Computed values

According to embedded-cluster CASCI(3,5) on r2SCAN orbitals, a Rb2LiScF6 host containing Cr³⁺ dopant ions and held at 2.3 GPa has a ⁴T_2g ← ⁴A_2g absorption maximum of 1.739 eV, a Stokes shift of the quartet T2 excited state of 0.358 eV and an emitted photon energy of 1.382 eV.

According to our DFT code and PySCF (periodic CASCI), Mn⁴⁺-doped Rb2SiF6 at 1 GPa has a ⁴T_2g ← ⁴A_2g absorption maximum of 2.497 eV, a Stokes shift of the quartet T2 excited state of 0.425 eV and an emitted photon energy of 1.816 eV.

According to VASP and PySCF (embedded CASSCF), Mn⁴⁺-doped K2SiF6 at 7 GPa has a ⁴T_2g ← ⁴A_2g absorption maximum of 2.751 eV, a Stokes shift of the quartet T2 excited state of 0.357 eV and an emitted photon energy of 2.394 eV.